{"compound": "Si2H6* → 2 SiH3* on Br-precovered, Si-terminated Mo3Si(110) (7.4 Br nm⁻²)", "system": "cell cross-section 1.35 nm^2", "method": "harmonic transition-state theory on optB88-vdW//rev-vdW-DF2", "remark": "the same calculation in rev-vdW-DF2 missed its lab check on clean surfaces' barriers; the saddle has no imaginary mode on a rigid slab; the layer rearranges into a higher form than its reference, and a lower one may exist; the saddle is mainly another motion than the bond's breaking", "log10 of the forward rate coefficient in s⁻¹ at 200 °C": -28.7, "log10 of the forward rate coefficient in s⁻¹ at 300 °C": -22.1, "log10 of the forward rate coefficient in s⁻¹ at 400 °C": -17.5, "log10 of the reactive sticking probability at 300 °C, assuming no blocking by the layer": -33.8}
{"compound": "bare β-Ga2O3(010)", "system": "surface O atom (bonded to H and 2 Ga; level with the adsorbate-free surface's top heavy atom) beside the adsorbed product of the step H2O → OH* + H* (H2O dissociates at a bond to H), coverage 0.73 per nm²", "method": "r2SCAN ΔSCF on r2SCAN+rVV10 geometries", "remark": "its lab check passed, but had no case like this; the surface is metastable, as it has a lower form; the product may have lower forms", "E_B(O 1s) (adsorbate-free surface E_vac = 0, calibrated to one experimental line) [eV]": 538.63, "O 1s binding energy shift relative to the substrate peak [eV]": 2.29, "O 1s XPS shift due to initial-state effects, measured from the substrate's own peak [eV]": 1.40, "core-hole screening contribution to the O 1s BE shift relative to the substrate signal [eV]": 0.89}
{"compound": "tungsten disilicide (WSi2)", "space_group": "I4/mmm", "system": "niobium diffusion via vacancies, substitutional on the W site, paired with V_W", "method": "r²SCAN", "remark": "a structure wasn't relaxed in its final electronic state", "q_Bader(Nb) at the transition state [e]": 0.77, "transition-state niobium magnetic moment [Bohr magnetons]": 0, "transition-state relaxation volume [Å^3]": 11.3, "d_min(Nb-Si) at the TS [angstrom]": 2.50, "d_min(Nb-W) at the TS [angstrom]": 3.20}
{"compound": "O at an interstitial site in amorphous Ga-Zn oxide (Ga:Zn = 1:2 at. ratio)", "system": "site stable as a peroxide at charge 0, O coordinated by Ga (1.94 Å) and Ga (1.94 Å), its partner O by Zn (2.05 Å) and Zn (2.06 Å), with E_F at the CBM and the chemical potential taken from ½O2", "method": "HISS", "remark": "a learned potential made the glass; not checked against measurements, and a related check on crystals missed; one site in one model; a lower form exists; includes a lasting rearrangement of the glass", "energy of formation for charge state -2 [eV]": -2.75}